Task: estimate the r2SCAN result for CaLaNi2As2 in P-3m1, trigonal (remark: without LO-TO splitting).
Answer: highest Γ-point phonon frequency 251 cm⁻¹

Q: What does PBEsol give for potassium metaaluminate (KAlO2) in Pna21, orthorhombic (in the unit cell of AgAlO2) (remark: without LO-TO splitting)?
A: The highest Γ-point phonon frequency is 1064 cm⁻¹.

Task: estimate the MACE-MPA-0 (machine-learned potential) result for KGaSnS4 in I-4 (remark: without LO-TO splitting).
Answer: highest Γ-point phonon frequency 351 cm⁻¹

Q: What does PBEsol give for LaSF in R-3m (remark: without LO-TO splitting)?
A: The highest Γ-point phonon frequency is 373 cm⁻¹.